First-principles data

1. Hf₄ZrSSe₉ [Cm, No. 8]: HSE06+D3(BJ) calculated electronic band gap 1.12 eV